Calculated properties

ordered Ta<sub>0.5</sub>Nb<sub>0.5</sub>As (space group Imm2, No. 44) by PET-OMAD-S (machine-learned potential) -> G<sub>VRH</sub> 82.54 GPa, VRH-averaged elastic modulus E 212.4 GPa, ν (Hill average) 0.287, isotropic aggregate V<sub>P</sub> 5.189 km/s, polycrystalline transverse sound velocity 2.836 km/s, Debye temperature from elastic wave velocities 365.2 K
HgGa<sub>2</sub>SeTe<sub>3</sub> (space group P1, No. 1) by PET-OMat-S (machine-learned potential) -> G<sub>VRH</sub> 16.33 GPa, VRH-averaged elastic modulus E 40.69 GPa, ν (Hill average) 0.245, isotropic aggregate V<sub>P</sub> 2.863 km/s, polycrystalline transverse sound velocity 1.663 km/s, Debye temperature from elastic wave velocities 172.7 K
AuRhO<sub>2</sub> (space group P6<sub>3</sub>/mmc, No. 194) by PET-MAD-S 1.6 (machine-learned potential) -> G<sub>VRH</sub> 57.55 GPa, VRH-averaged elastic modulus E 156.5 GPa, single-crystal elastic constant C11 252.9 GPa, single-crystal elastic constant C12 115.2 GPa, single-crystal elastic constant C13 148.7 GPa, single-crystal elastic constant C33 397.6 GPa
Ba3Hf2PbO9 (space group P-3m1) by SevenNet-0 (machine-learned potential) -> G<sub>VRH</sub> 79.44 GPa, VRH-averaged elastic modulus E 199.2 GPa, single-crystal elastic constant C11 239.4 GPa, single-crystal elastic constant C12 81.08 GPa, single-crystal elastic constant C13 84.96 GPa, single-crystal elastic constant C33 232.2 GPa
Zr4V3CrGe4 (space group C2/m) by SevenNet-0 (machine-learned potential) -> G<sub>VRH</sub> 39.03 GPa, VRH-averaged elastic modulus E 107.2 GPa, highest Γ-point phonon frequency of the simulation cell 286.5 1/cm, ν (Hill average) 0.373, isotropic aggregate V<sub>P</sub> 5.233 km/s, polycrystalline transverse sound velocity 2.355 km/s
AgAuSn (space group F-43m, No. 216) by PET-MAD-S 1.6 (machine-learned potential) -> G<sub>VRH</sub> 7.49 GPa, VRH-averaged elastic modulus E 21.81 GPa, single-crystal elastic constant C11 88.54 GPa, single-crystal elastic constant C12 76.23 GPa, single-crystal elastic constant C44 8.55 GPa, ν (Hill average) 0.455
Sr2ZnSeO6 (space group Fm-3m) by MACE-MPA-0+D3(BJ) (machine-learned potential) -> G<sub>VRH</sub> 78.04 GPa, VRH-averaged elastic modulus E 196.9 GPa, single-crystal elastic constant C11 217.1 GPa, single-crystal elastic constant C12 97.75 GPa, single-crystal elastic constant C44 93.38 GPa, highest Γ-point phonon frequency of the simulation cell 674.9 1/cm
ordered Sn<sub>0.3</sub>Ge<sub>0.1</sub>Si<sub>0.6</sub> (space group R3m, No. 160) by GFN1-xTB (tight binding) -> G<sub>VRH</sub> 27.16 GPa, VRH-averaged elastic modulus E 71.95 GPa, single-crystal elastic constant C11 102.4 GPa, single-crystal elastic constant C12 48.94 GPa, single-crystal elastic constant C13 45.46 GPa, single-crystal elastic constant C33 133.3 GPa